crystal; symmetry; case; method; remark; result
the reaction AlH(dmap)* → Al(dmap)* + H* on Al-terminated NiAl(100); -; dmap: 1-dimethylamino-2-propoxide; rev-vdW-DF2; this method puts whole depositions too far uphill; ΔE of reaction with adsorbates at infinite separation -0.03 eV
ordered Hf0.5Zr0.5O2; Pc, no. 7; W_{Hf} defect, polar orthorhombic phase, Hf and Zr in alternate (001) planes, charge -1, spin 3/2, about C1 symmetry, nucleus: Zr with 7 O at 2.05 to 2.24 Å, 3.41 Å from the atom with the most spin; PBEsol on HSE06 geometries; "not checked against measurements; the sign means little, as η is near 1"; C_Q(⁹¹Zr) -17.2 MHz